Calculated properties

unmodified cobalt (0001), ordered monolayer of the thiol C18H38S (R-SH → RS* + ½ H2, R = octadecyl), 4.76 molecules/nm², 1 per cell by r2SCAN+rVV10 on rev-vdW-DF2 geometries (remark: not checked against measurements) => energy of reaction per attached molecule starting from the unfunctionalised substrate and the gas (negative if downhill) -3.19 eV, bare-surface work function Φ0 5.10 eV
unmodified platinum (111), ordered monolayer of the phosphonic acid C11H23O3P (R-PO(OH)2 → RPO3H* + ½ H2, R = undec-10-enyl), 3.75 molecules/nm², 1 per cell by rev-vdW-DF2 (remark: not checked against measurements) => energy of reaction per attached molecule starting from the unfunctionalised substrate and the gas (negative if downhill) -1.62 eV, area-normalised energy of reaction between the uncoated substrate and the vapour (negative when exothermic) -6.1 eV/nm², bare-surface work function Φ0 5.99 eV
clean h-La₂O₃(0001) surface, ordered monolayer of the carboxylic acid C9H18O2 (R-COOH → RCOO* + H*, R = octyl, H* on a surface anion), 4.99 molecules/nm², 2 per cell by r2SCAN+rVV10 on rev-vdW-DF2 geometries (remark: not checked against measurements; includes a rearrangement of the surface) => energy of reaction per attached molecule starting from the unfunctionalised substrate and the gas (negative if downhill) -2.50 eV
clean wurtzite ZnO(10-10) slab, ordered monolayer of the alcohol C18H38O (R-OH → RO* + H*, R = octadecyl, H* on a surface anion), 2.98 molecules/nm², 1 per cell by rev-vdW-DF2 (remark: not checked against measurements) => energy of reaction per attached molecule starting from the unfunctionalised substrate and the gas (negative if downhill) -2.79 eV, area-normalised energy of reaction between the uncoated substrate and the vapour (negative when exothermic) -8.3 eV/nm²